Calculated properties

DFT-r2SCAN gives LuVSe4 [I41/a] (remark: doubtful: the gap is so narrow that the bands may be inverted) a me* of 1.13 m0.
DFT-r2SCAN predicts that CsK2Cu3As2 [R-3m] (at 4 GPa) has a softest optical mode frequency at q = 0 (negative if unstable) of 68.66 cm^-1.
DFT-r2SCAN gives K2MgH3F [Immm] (at 1.5 GPa) a softest optical mode frequency at q = 0 (negative if unstable) of 119.4 cm^-1, an average high-frequency dielectric constant of 2.647 and a long-wavelength index of refraction (isotropic average) of 1.627.
DFT-r2SCAN gives CsCl-type RhAl a density of states N(E) averaged over approximately EF ± 0.4 eV of 0.322 states/eV per atom.
PET-OMat-S (machine-learned potential) predicts that half-Heusler TaPtGa (remark: without LO-TO splitting) has a highest phonon wavenumber at q = 0 (without LO–TO splitting) of 194 cm^-1.
DFT-PBEsol gives RbLaIn2I6 [R3] (remark: doubtful) a me* of 5.53 m0.
HSE06+BSE predicts that Sr2Nb2O7 [C2/m] has a lowest direct exciton binding energy of 1.598 eV, an energy of the lowest optically active exciton of 4.224 eV and a refractive index at 589 nm including excitonic effects of 1.943. Experiment gives Sr2Nb2O7 (Cmc21) a refractive index of 2.06 (at 589 nm, least principal value).
DFT-PBEsol gives CsAuF6 [R-3] (-1% biaxial strain in the (10-10) plane) a V/N of 18.0 Å³/atom.
DFT-HSE06 predicts that NaCaAsO4 [I-4] has a theoretical electronic band gap of 5.30 eV.
DFT (LDA) predicts that ordered AlP0.6As0.4 [R3m] has a me* of 0.32 m0.
rev-vdW-DF2 gives TiTaCo2Si2 [Amm2] a density of states N(E) averaged over approximately EF ± 0.2 eV of 0.787 states/eV per atom.
DFT-r2SCAN predicts that Ni2AuIn [P4/mmm] has an enthalpy of formation of -0.11 eV per atom.
DFT-HSE06 gives ordered MgHf0.5Zr0.5N2 [P2/m] an enthalpy of formation of -1.50 eV per atom.
GW (G0W0@r2SCAN) predicts that InVO4 [Cmcm] (+0.75% shear strain between [010] and [001]) has a theoretical electronic band gap of 5.38 eV.
DFT-HSE06 predicts that MnPtH6 [R-3] has an enthalpy of formation of -0.07 eV per atom.
DFT-PBEsol gives LaYSeTe [R3m] a directionally averaged resistivity–mean free path product of 26.31 10⁻¹⁶ Ω m², an in-plane ρ0 × λ (⊥ c) of 20.87 10⁻¹⁶ Ω m², an isotropic Poisson ratio (VRH) of 0.312, a longitudinal sound velocity vl (polycrystalline) of 4.139 km/s, a vt (polycrystal) of 2.162 km/s and an elastic Debye temperature θD of 238.2 K.